DFT results

Crystal, Space group, System, Method, Remark, Formation energy [eV/atom]
W2VCo2Si4, No. 156, -, SCAN, doubtful: it includes the strain energy of another functional's geometry, 0.0
ZnTiGa2, No. 123, -, WC, -, -0.5
Ca4Pt4AlCd, No. 47, -, DFT (r2SCAN), -, -1.0
CuGaSiTe4, No. 82, -, hybrid DFT (HSE06), -, -0.3
ScPt2Ag, No. 123, -, DFT (r2SCAN), -, -0.9
Ti2FeIrCo2Al2, No. 115, -, SevenNet-l3i5 (machine-learned potential), -, -0.8
AgAuSn, No. 216, -, hybrid DFT (HSE06), doubtful: it includes the strain energy of another functional's geometry, 0.0
In3Ga3NSb5, No. 25, -, DFT-PBEsol, -, 0.2
Y3Co7Ru2, No. 166, -, MACE-MPA-0 (machine-learned potential), -, -0.1
SrAg2GeS2Se2, No. 1, "ordering with P1 symmetry, 56% of pairs unlike", DFT (r2SCAN), -, -0.8
ZnFe2Se4, No. 12, -, hybrid DFT (HSE06), doubtful, -0.4
HfInTe2, No. 166, -, DFT (r2SCAN), -, -0.6
Ti4Pd2Si3Ge, No. 38, -, hybrid DFT (HSE06), -, -0.8
VCo4Ge6, I-42m, -, DFT-PBEsol, -, -0.2
TiV4Mo, Cmmm, -, PET-OMat-S (machine-learned potential), -, 0.0
Mg2CdPbSeTe3, Pm, -, MACE-MPA-0 (machine-learned potential), -, -0.7
Au2CdSiS3Te, No. 8, -, DFT-PBEsol, doubtful: it relaxed to a cell whose proportions differ from the given one's by over 8%, -0.2
PtCu3Al3, No. 160, -, SevenNet-l3i5 (machine-learned potential), -, -0.3
TiMoGe2Si2, No. 22, -, DFT-PBEsol, -, -0.4
Cu2CoSnS4, I-42m, -, DFT (LDA), not the ground state; doubtful: it includes the strain energy of another functional's geometry, -0.4
V3Mn4Si, No. 166, -, DFT (r2SCAN), doubtful, -0.3
HfZr3Pb2As2, No. 187, -, DFT (r2SCAN), -, -0.8
SrW2S6, No. 12, -, DFT (LDA), doubtful: it includes the strain energy of another functional's geometry, -0.9
rhombohedral NiLa2MnO6, No. 148, -, DFT-PBEsol, -, -2.5
Mn3CP, No. 63, -, DFT (r2SCAN), -, -0.3
diindium selenide (In2Se), No. 12, -, DFT-PBEsol, -, -0.3
In5Ga3As8, Pmm2, Pmm2 order with 54% unlike pairs, SevenNet-l3i5 (machine-learned potential), -, -0.3
Cs4RbAuO2Te, No. 123, -, rSCAN, doubtful: it includes the strain energy of another functional's geometry, -1.1
NiAuSn8, No. 21, -, DFT-PBEsol, -, -0.2
Hf3Zr2MnGaSb2, No. 38, "spin-polarized, FM", MS1, doubtful: it includes the strain energy of another functional's geometry, -0.5
BaPd2Te4, No. 11, -, hybrid DFT (HSE06), -, -0.9
Ti4AlCN2, P-6m2, -, mBEEF, -, -1.3